DFT results

At the transition-state theory on rev-vdW-DF2//r2SCAN+rVV10 level, the reaction HfCp2Cl2 → C10H9Cl2Hf* + H* (by C-H scission; HfCp2Cl2 = dichlorobis(cyclopentadienyl)hafnium) at a full inhibitor layer of aniline (bound by aniline → C6H6N* + ½ H2; 2.0 per nm²) on W(110) (clean surface) (1.48 nm² supercell, gas pressure 10 Pa) (remark: not checked against measurements; with estimated vibrations) shows an Arrhenius activation energy Ea with the adsorbed state as initial state, T = 250 °C of 0.56 eV, a log10 of the rate constant from the adsorbed state in s⁻¹ at 250 °C of 7.7, a log10(k_−1/s⁻¹) for the reverse step at 250 °C of 4.5 and a log10 of the reactive sticking probability at 250 °C of -2.1.